Computed values

compound; case; theory; result
system of two uncharged Tl atoms in free space; most stable electronic state found within the spin-unrestricted approach; scalar-relativistic r2SCAN; "expectation value of S² (1.6 Å apart) 2.01; expectation value of S² (1.8 Å apart) 2.01; expectation value of S² (2 Å apart) 2.01; expectation value of S² (2.2 Å apart) 2.01; expectation value of S² (2.4 Å apart) 2.01; expectation value of S² (2.6 Å apart) 2.01"
isolated neutral Sr–Hf diatomic system; most stable electronic state found within the spin-unrestricted approach; scalar-relativistic r2SCAN; "expectation value of S² (2.4 Å apart) 6.06; expectation value of S² (2.6 Å apart) 6.12; expectation value of S² (2.8 Å apart) 6.10"
isolated neutral Ni–Re diatomic system; most stable electronic state found within the spin-unrestricted approach; scalar-relativistic r2SCAN; "expectation value of S² (1.4 Å apart) 8.78; expectation value of S² (1.5 Å apart) 8.78; expectation value of S² (1.6 Å apart) 8.78; expectation value of S² (1.8 Å apart) 8.79; expectation value of S² (2 Å apart) 8.81"
isolated neutral Br–Ir diatomic system; most stable electronic state found within the spin-unrestricted approach; scalar-relativistic r2SCAN; "expectation value of S² (1.4 Å apart) 2.02; expectation value of S² (1.5 Å apart) 2.02; expectation value of S² (1.6 Å apart) 2.02; expectation value of S² (1.8 Å apart) 2.02; expectation value of S² (2 Å apart) 2.02; expectation value of S² (2.2 Å apart) 2.02"
an isolated pair of neutral Pd and Ta atoms; lowest electronic state found, spin-unrestricted; scalar-relativistic r2SCAN; "expectation value of S² (1.5 Å apart) 3.77; expectation value of S² (1.6 Å apart) 3.78; expectation value of S² (1.8 Å apart) 3.79; expectation value of S² (2 Å apart) 3.79; expectation value of S² (2.2 Å apart) 3.78"
isolated neutral Mg–Cd diatomic system; most stable electronic state found within the spin-unrestricted approach; scalar-relativistic r2SCAN; "expectation value of S² (1.8 Å apart) 0.00; expectation value of S² (2 Å apart) 0.00; expectation value of S² (2.2 Å apart) 0.00; expectation value of S² (2.4 Å apart) 0.00; expectation value of S² (2.6 Å apart) 0.00; expectation value of S² (2.8 Å apart) 0.00"
an isolated pair of neutral Na and Fe atoms; lowest electronic state found, spin-unrestricted; scalar-relativistic r2SCAN; "expectation value of S² (0.45 Å apart) 0.78; expectation value of S² (0.5 Å apart) 0.78; expectation value of S² (0.6 Å apart) 0.76; expectation value of S² (0.7 Å apart) 0.76; expectation value of S² (0.8 Å apart) 0.77; expectation value of S² (0.9 Å apart) 0.79"
an isolated pair of neutral C and Pb atoms; lowest electronic state found, spin-unrestricted; scalar-relativistic r2SCAN; "expectation value of S² (0.2 Å apart) 0.00; expectation value of S² (0.25 Å apart) 0.00; expectation value of S² (0.3 Å apart) 0.00; expectation value of S² (0.35 Å apart) 0.00; expectation value of S² (0.4 Å apart) 0.00; expectation value of S² (0.45 Å apart) 0.00"
an isolated pair of neutral Sb and Re atoms; lowest electronic state found, spin-unrestricted; scalar-relativistic r2SCAN; "expectation value of S² (0.9 Å apart) 0.00; expectation value of S² (1 Å apart) 0.00; expectation value of S² (1.1 Å apart) 0.00; expectation value of S² (1.2 Å apart) 0.00; expectation value of S² (1.3 Å apart) 0.00; expectation value of S² (1.4 Å apart) 0.00"
isolated neutral Nb–W diatomic system; most stable electronic state found within the spin-unrestricted approach; scalar-relativistic r2SCAN; "expectation value of S² (1.4 Å apart) 0.75; expectation value of S² (1.5 Å apart) 0.75; expectation value of S² (1.6 Å apart) 0.76; expectation value of S² (1.8 Å apart) 0.77; expectation value of S² (2 Å apart) 1.41"
isolated neutral Ge–Hg diatomic system; most stable electronic state found within the spin-unrestricted approach; scalar-relativistic r2SCAN; expectation value of S² (2.4 Å apart) 2.01
an isolated pair of neutral Zr and Au atoms; lowest electronic state found, spin-unrestricted; scalar-relativistic r2SCAN; "expectation value of S² (0.35 Å apart) 0.75; expectation value of S² (0.4 Å apart) 3.76; expectation value of S² (0.45 Å apart) 3.76; expectation value of S² (0.5 Å apart) 8.75; expectation value of S² (0.6 Å apart) 8.75; expectation value of S² (0.7 Å apart) 3.77"
isolated neutral Zn–Pt diatomic system; most stable electronic state found within the spin-unrestricted approach; scalar-relativistic r2SCAN; "expectation value of S² (0.35 Å apart) 2.01; expectation value of S² (0.4 Å apart) 2.01; expectation value of S² (0.45 Å apart) 2.00; expectation value of S² (0.5 Å apart) 0.00; expectation value of S² (0.6 Å apart) 0.00; expectation value of S² (0.7 Å apart) 0.00"
isolated neutral Li–Ni diatomic system; most stable electronic state found within the spin-unrestricted approach; scalar-relativistic r2SCAN; "expectation value of S² (0.7 Å apart) 0.75; expectation value of S² (0.8 Å apart) 0.75; expectation value of S² (0.9 Å apart) 0.76; expectation value of S² (1 Å apart) 0.76; expectation value of S² (1.1 Å apart) 0.76; expectation value of S² (1.2 Å apart) 0.76"
an isolated pair of neutral O and Se atoms; lowest electronic state found, spin-unrestricted; scalar-relativistic r2SCAN; "expectation value of S² (0.15 Å apart) 0.00; expectation value of S² (0.2 Å apart) 0.00; expectation value of S² (0.25 Å apart) 0.00; expectation value of S² (0.3 Å apart) 2.00; expectation value of S² (0.35 Å apart) 2.00; expectation value of S² (0.4 Å apart) 2.00"
isolated neutral Ti–Hg diatomic system; most stable electronic state found within the spin-unrestricted approach; scalar-relativistic r2SCAN; "expectation value of S² (1.3 Å apart) 6.02; expectation value of S² (1.4 Å apart) 6.02; expectation value of S² (1.5 Å apart) 6.01; expectation value of S² (1.6 Å apart) 6.01; expectation value of S² (1.8 Å apart) 6.01; expectation value of S² (2 Å apart) 6.01"
an isolated pair of neutral H and Mn atoms; lowest electronic state found, spin-unrestricted; scalar-relativistic r2SCAN; "expectation value of S² (0.6 Å apart) 6.02; expectation value of S² (0.7 Å apart) 6.02; expectation value of S² (0.8 Å apart) 6.03; expectation value of S² (0.9 Å apart) 6.03; expectation value of S² (1 Å apart) 6.06; expectation value of S² (1.1 Å apart) 6.09"
isolated neutral Be–B diatomic system; most stable electronic state found within the spin-unrestricted approach; scalar-relativistic r2SCAN; "expectation value of S² (0.05 Å apart) 0.75; expectation value of S² (0.07 Å apart) 0.75; expectation value of S² (0.1 Å apart) 0.75; expectation value of S² (0.125 Å apart) 0.75; expectation value of S² (0.15 Å apart) 0.75; expectation value of S² (0.2 Å apart) 0.76"
isolated neutral Na–Cd diatomic system; most stable electronic state found within the spin-unrestricted approach; scalar-relativistic r2SCAN; "expectation value of S² (0.5 Å apart) 0.76; expectation value of S² (0.6 Å apart) 0.77; expectation value of S² (0.7 Å apart) 0.77; expectation value of S² (0.8 Å apart) 3.75; expectation value of S² (0.9 Å apart) 3.76; expectation value of S² (1 Å apart) 3.75"
isolated neutral Co–Bi diatomic system; most stable electronic state found within the spin-unrestricted approach; scalar-relativistic r2SCAN; "expectation value of S² (0.8 Å apart) 2.01; expectation value of S² (0.9 Å apart) 2.01; expectation value of S² (1 Å apart) 2.01; expectation value of S² (1.1 Å apart) 2.04; expectation value of S² (1.2 Å apart) 2.07; expectation value of S² (1.3 Å apart) 2.10"
isolated neutral O–Si diatomic system; most stable electronic state found within the spin-unrestricted approach; scalar-relativistic r2SCAN; "expectation value of S² (0.8 Å apart) 0.00; expectation value of S² (0.9 Å apart) 0.00; expectation value of S² (1 Å apart) 0.00; expectation value of S² (1.1 Å apart) 0.00; expectation value of S² (1.2 Å apart) 0.00; expectation value of S² (1.3 Å apart) 0.00"
isolated neutral Si–In diatomic system; most stable electronic state found within the spin-unrestricted approach; scalar-relativistic r2SCAN; "expectation value of S² (0.25 Å apart) 0.75; expectation value of S² (0.3 Å apart) 3.76; expectation value of S² (0.35 Å apart) 0.75; expectation value of S² (0.4 Å apart) 0.75; expectation value of S² (0.45 Å apart) 0.75; expectation value of S² (0.5 Å apart) 0.75"
an isolated pair of neutral F and Cr atoms; lowest electronic state found, spin-unrestricted; scalar-relativistic r2SCAN; "expectation value of S² (0.125 Å apart) 3.75; expectation value of S² (0.15 Å apart) 3.75; expectation value of S² (0.2 Å apart) 0.77; expectation value of S² (0.25 Å apart) 0.76; expectation value of S² (0.3 Å apart) 0.76; expectation value of S² (0.35 Å apart) 0.77"
isolated neutral In–Cs diatomic system; most stable electronic state found within the spin-unrestricted approach; scalar-relativistic r2SCAN; "expectation value of S² (1.4 Å apart) 2.02; expectation value of S² (1.5 Å apart) 2.01; expectation value of S² (1.6 Å apart) 2.01; expectation value of S² (1.8 Å apart) 2.01; expectation value of S² (2 Å apart) 2.01; expectation value of S² (2.2 Å apart) 2.01"